Simulation summary

| Formula | Case | Method | Remark | Calculated band gap E_g (counting any defect levels) [eV] |
|---|---|---|---|---|
| planar-constrained hexagonal h-Al0.83Sc0.17N with 16.7% of the cations replaced by Gd | no applied stress, one SQS realization with cell contents Al32Sc8Gd8N48 | HSE06 on r²SCAN+rVV10 geometries | this method missed its lab check; 4f levels left out | 2.41 |